DFT results

BaSr2SnN in P4/mmm by DFT-PBEsol => atomic volume 29.0 Å3/atom
Zr₃FeO in Pm3̄m, lattice fixed to that of Zr₃TiO by SCAN+rVV10 => mean density of states in a window of roughly ±0.2 eV centred on E_F 0.886 states/eV per atom, spin polarization P close to the Fermi level -42.65 %, largest atomic spin magnetic moment 3.020 μB
LiScPtSn in F4̄3m by DFT (LDA) => atomic volume 16.3 Å3/atom
SnGeC₆ in P3m1 by DFT-HSE06 (remark: without LO-TO splitting) => highest phonon wavenumber at q = 0 (without LO–TO splitting) 1187 cm^-1
BaMgCdSb2 in F222 by DFT-r2SCAN => calculated density 5.542 g/cm³, mean nearest-neighbour distance 3.078 Å, mean Mg–neighbor distance (8 nearest neighbors) 3.064 Å, mean Cd–neighbor distance (8 nearest neighbors) 3.064 Å
Ir2SnPb3 in Pn-3m by GAM => minimum optical phonon frequency ω_min at the Γ point (imaginary modes negative) 47.06 cm^-1
BaRhAl₆ in P4/mmm by rSCAN => enthalpy of formation -0.46 eV per atom
HfSe in F-43m by SevenNet-l3i5 (machine-learned potential) => ΔE relative to P6̄m2 758.4 meV per atom
Sr₂Ca₂SbBiO in I4mm, -1% uniaxial deformation along [001] by DFT-HSE06 => theoretical smallest direct gap 1.531 eV
Ti₃Ta₃Si₄ in Amm2 by PET-OMAD-S (machine-learned potential) => atomic volume 15.1 Å3/atom
hafnium digermanide (HfGe₂) in Fddd by rev-vdW-DF2 => mean density of states in a window of roughly ±0.2 eV centred on E_F 0.370 states/eV per atom
K₂HgSe₂ in I4/mmm by DFT-r2SCAN => orientationally averaged effective hole mass (harmonic average) 1.040 m₀